Simulation summary

Formula  Symmetry  System  Functional  Remark  Result  lab value
AgO<sub>2</sub>Sb  P4mm, No. 99  -  LDA  doubtful: it includes the strain energy of another functional's geometry  E<sub>f</sub> -0.80 eV/atom  -
InGa<sub>3</sub>Al<sub>2</sub>N<sub>6</sub> (indium gallium aluminum nitride)  Cm, No. 8  +1.5% equibiaxial strain in (001)  GGA-PBE  -  effective mass of electrons 0.17 m0  -
Cd<sub>3</sub>STe<sub>5</sub>Zn<sub>3</sub>  Cm, No. 8  -0.5% equibiaxial strain in (001)  LDA  -  mean atomic volume 28.5 Å³/atom  -
Au-Ga compound AuGa<sub>2</sub>  Fm-3m, No. 225  -  GGA-PBEsol  -  theoretical density 9.928 g cm⁻³; average distance from each atom to its closest neighbor 2.634 Å; unit-cell edge length a 6.083 Å; average distance from the Ga site to its 4 nearest neighbors 2.634 Å  a = 6.07 Å (fluorite type (C1))